First-principles data

* Cs₄TlI₃Cl₂ (P1): LDA (remark: doubtful: it includes the strain energy of another functional's geometry) energy of mixing from Cs4TlCl5 and Cs4TlI5 in the I4 structure 16.75 meV/atom
* Cs₄TlICl₄ (I4/m): optB88-vdW (remark: doubtful: it includes the strain energy of another functional's geometry) energy of mixing from Cs4TlCl5 and Cs4TlI5 in the I4 structure 9.045 meV/atom